| crystal | symmetry | functional | bare intraband plasma frequency ħω_p [eV] | lowest unscreened intraband plasma energy over electric-field directions [eV] | first (lowest) plasmon energy [eV] | localized surface plasmon resonance quality factor −ε_1/ε_2 at 633 nm | total solar absorptance of an opaque surface [%] | visible light transmission (VLT) through a 10 nm film [%] |
|---|---|---|---|---|---|---|---|---|
| AgMg3Pd | Cmcm | DFT (r2SCAN) | 7.34 | 7.12 | 8.29 | 0.91 | 21 | 32 |